Computed values

Compound; Symmetry; Method; Bulk modulus [GPa]
SrTa7O9; P4/mmm; MACE-MPA-0 (machine-learned potential); 198
Al₆Cu₃Ir; P3m1, No. 156; PET-OMat-S (machine-learned potential); 114